Simulation summary

| compound | space group | method | result | observed |
|---|---|---|---|---|
| monoclinic Y3ScMg6 intermetallic | P2_1/m, #11 | r²SCAN | stiffness coefficient c11 95.4 GPa; stiffness coefficient c12 24.6 GPa; stiffness coefficient c13 14.3 GPa; stiffness coefficient c22 92.9 GPa; stiffness coefficient c23 13.4 GPa; stiffness coefficient c33 103 GPa | - |
| orthorhombic KZnPO4 | Pna2_1, #33 | r²SCAN | rate of change of the band gap with pressure 76.8 meV/GPa; calculated change in band gap per unit volumetric strain -3.01 eV; calculated hydrostatic deformation potential of the lowest direct gap (dE/d ln V) -3.12 eV; bulk modulus −V(∂P/∂V) 39.2 GPa | - |
| monoclinic tungsten nitride (WN) | Cm, #8 | r²SCAN | average Bader charge of W 1.47 e; average Bader charge of N -1.47 e | - |
| VMo3Cr4 | Pmmm | r²SCAN | Im ε_inter at ħω = 3 eV 30; Im ε_inter at ħω = 5 eV 14 | - |
| orthorhombic rubidium silver uranium telluride (RbAgUTe3) | Cmcm, #63 | r2SCAN+rVV10 | average volume per atom 33.9 Å³/atom | - |
| 10H-ZnS | - | r²SCAN | ratio of bulk to shear moduli (K/G) 2.19; speed of longitudinal sound waves 5.52 km s⁻¹; sound velocity vT (shear mode) 2.94 km s⁻¹; average acoustic velocity 3.29 km s⁻¹; θ_Debye 363 K; minimum lattice contribution to the thermal conductivity 0.87 W m⁻¹ K⁻¹ | ZnS (phase not stated): Debye temperature = 315 K; ZnS (sphalerite, F-43m): longitudinal speed of sound = 5.38 km/s (isotropic polycrystal average), transverse speed of sound = 2.56 km/s |
| tetragonal Na2Sr2Zn intermetallic | I4/mmm, #139 | r²SCAN | bare plasma frequency ωpl 3.24 eV; RMS Fermi velocity 5.87 ×10⁵ m/s; λ × ρ0 29.6 ×10⁻¹⁶ Ω m²; lowest free-carrier plasma energy 3.00 eV; max. plasma freq. 3.69 eV; figure of merit ρλ along the optimal transport axis 23.8 ×10⁻¹⁶ Ω m² | - |
| rhombohedral Sr2Cu6Al3 intermetallic | R-3c, #167 | r²SCAN | wavelength of the dip in reflectivity 420 nm; reflectance at the dip 46 % | - |
| tetragonal SrPdAuAl2 intermetallic | P4/nmm, #129 | r²SCAN | average Bader charge of Sr 1.41 e; average Bader charge of Pd -1.71 e; average Bader charge of Au -2.74 e; average Bader charge of Al 1.52 e | - |
| orthorhombic molybdenum silicide (MoSi) | Cmcm, #63 | r²SCAN | Im ε_inter at ħω = 0.5 eV 36; Im ε_inter at ħω = 0.75 eV 25; Im ε_inter at ħω = 1 eV 20; Im ε_inter at ħω = 1.25 eV 18; Im ε_inter at ħω = 1.5 eV 18; Im ε_inter at ħω = 2 eV 20 | - |
| orthorhombic Nb6RhPt5 intermetallic | Immm, #71 | r²SCAN | hyperbolic window width 0.00 eV; mean imaginary part of the interband dielectric function from 800 to 2500 nm 28 | - |
| orthorhombic CaCuAl3 intermetallic | Pnma, #62 | r²SCAN | Im ε_inter at ħω = 0.5 eV 41; Im ε_inter at ħω = 0.75 eV 45; Im ε_inter at ħω = 1 eV 31; Im ε_inter at ħω = 1.25 eV 27; Im ε_inter at ħω = 1.5 eV 34; Im ε_inter at ħω = 2 eV 32 | - |
| tetragonal Cs2YbBr2F2 | I4/mmm, #139 | r2SCAN+rVV10 shifted to the HSE06 gap | direct-transition absorption onset at α = 1 × 10⁴ cm⁻¹ 4.12 eV; calculated absorption threshold measured from the band-gap energy 1.22 eV; direct-transition absorption onset at α = 10 × 10⁴ cm⁻¹ 4.25 eV; linear absorption coefficient (direct transitions, 589 nm) 0.00 per μm; ideal solar cell efficiency for a 0.5 μm thick absorber with direct absorption only 1.1 % | - |
| tetragonal holmium copper phosphide (HoCuP2) | P4/nmm, #129 | r²SCAN | holmium 5d density of states at the Fermi energy per eV per holmium atom 0.14; copper 3d density of states at the Fermi energy per eV per copper atom 0.11; phosphorus 3p density of states at the Fermi energy per eV per phosphorus atom 0.25 | - |
| rhombohedral gallium vanadium fluoride (GaVF6) | R-3, #148 | r2SCAN+U | fully spin-polarised energy range at the top of the valence band 3.28 eV; spin splitting between the conduction band edges 1.29 eV | - |
| monoclinic C12H14CdN4O7S | Cc, #9 | r2SCAN+rVV10 | convex hull distance ΔE_hull 421 meV/atom; crystal binding energy relative to isolated atoms 4.56 eV/atom; density ρ 1.94 g/cc | - |
| rhombohedral CaIr6Ga12 intermetallic | R-3m, #166 | r²SCAN | calculated fundamental gap including spin–orbit effects 0.00 eV | - |
| tetragonal lithium strontium mercury antimonide (Li3Sr2HgSb4) | P-4m2, #115 | r2SCAN+rVV10 | mean imaginary part of the interband dielectric function from 800 to 2500 nm 4.2 | - |
| Hf2ZrZn6 | P6/mmm | r²SCAN | Re(ε) at 633 nm -0.68; imaginary dielectric function ε2(633 nm) 15 | - |
| monoclinic C4H5EuN2O7S | P2_1/c, #14 | r2SCAN+rVV10 | ratio of bulk to shear moduli (K/G) 2.11; speed of longitudinal sound waves 4.47 km s⁻¹; sound velocity vT (shear mode) 2.41 km s⁻¹; average acoustic velocity 2.69 km s⁻¹; θ_Debye 366 K; minimum lattice contribution to the thermal conductivity 1.1 W m⁻¹ K⁻¹ | - |
| orthorhombic magnesium gold germanide (Mg5Au2Ge) | Pbam, #55 | r²SCAN | ρλ product along the least favorable axis 21.9 ×10⁻¹⁶ Ω m² | - |
| rhombohedral scandium chromium oxide (Sc3CrO6) | R-3, #148 | r2SCAN+U | average Bader charge of Sc 2.10 e; average Bader charge of Cr 1.86 e; average Bader charge of O -1.36 e | - |
| tetragonal barium molybdenum ruthenium phosphide (BaMoRuP2) | I-4m2, #119 | r²SCAN | barium 5d density of states at the Fermi energy per eV per barium atom 0.15; molybdenum 4d density of states at the Fermi energy per eV per molybdenum atom 1.45; ruthenium 4d density of states at the Fermi energy per eV per ruthenium atom 0.96; phosphorus 3p density of states at the Fermi energy per eV per phosphorus atom 0.13 | - |
| K4MnBr6 | R-3c | r2SCAN+U+rVV10 | me* 0.41 m₀ | - |